Calculated properties

crystal	space group	system	method	result
cubic LaAlO₃	Pm-3m	-0.8% equibiaxial strain in (001)	DFT-LDA	strain energy per atom 1.889 meV atom⁻¹; average in-plane stress (σxx + σyy)/2 (tensile > 0) -3.601 GPa
manganese bismuth gallium telluride MnBiGaTe₄	-	2D sheet	rSCAN	magnetization M 0.67 Bohr magnetons per atom
GaAlN2	Pmn21	-	HSE06@PBE	computed bandgap 4.03 eV
ordered Si₀.₅Ge₀.₅	Cm	-	DFT-LDA	d_min(Si–first shell) 2.331 Å; distance from silicon to the furthest atom in its first coordination sphere 2.402 Å
beta-Nb₂N	-	-	MACE-MPA-0 (machine-learned potential)	V/N 13.8 Å^3/atom
titanium aluminum nitride TiAlN₂	P4/mmm	-	DFT (PBEsol)	formation enthalpy -1.48 eV per atom
ordered Sc₀.₆Al₀.₄N	C2/m	(100) in-plane biaxial strain of +3%, no out-of-plane cell relaxation	r2SCAN meta-GGA	average nearest-neighbor distance ⟨dNN⟩ 2.102 Å; d_min(N–first shell) 2.057 Å; distance from nitrogen to the furthest atom in its first coordination sphere 2.367 Å
rock salt YSe	Fm-3m	-2.4% equibiaxial strain in (001)	r²SCAN+SOC	DOS near EF (about ±0.2 eV) 0.462 states/eV per atom; avg. Fermi velocity vF 8.817 10⁵ m/s; strain energy per atom 21.08 meV atom⁻¹; average in-plane stress (σxx + σyy)/2 (tensile > 0) -6.280 GPa